1. the reaction Ta(NH)Br5* → Ta(NH)Br4* + Br* on N-terminated ε-TaN(10-11): rev-vdW-DF2 Ta-Br distance in the transition state (breaking bond) 3.17 Å, magnitude of the transition state's imaginary frequency (rigid slab) 50 cm-1, net Bader charge on the adsorbate in the transition state -1.64 e, zero-point correction to the forward barrier 0.00 eV